Calculated properties

cubic gallium(III) phosphide, substitutional N on the P site adjacent to substitutional O on the P site, charge 0, spin 1/2, about Cs symmetry, nucleus: P with 4 Ga at 2.36 Å, 6.02 Å from the atom with the most spin, mean of 2 alike by DFT-HSE06 (remark: the isotropic part lacks core polarization) => isotropic ³¹P hyperfine coupling a 38.2 MHz, axial ³¹P hyperfine coupling b (A∥ = a + 2b) 4.85 MHz
zinc-blende InP in F-43m, N on P's site next to a vacancy of P, charge 0, spin 1/2, about C1 symmetry, nucleus: P with 4 In at 2.54 to 2.58 Å, 6.64 Å from the atom with the most spin by DD-PBE0 on HSE06 geometries (remark: this charge is never the stable one; the isotropic part lacks core polarization) => isotropic ³¹P hyperfine coupling a 66.6 MHz, axial ³¹P hyperfine coupling b (A∥ = a + 2b) 6.63 MHz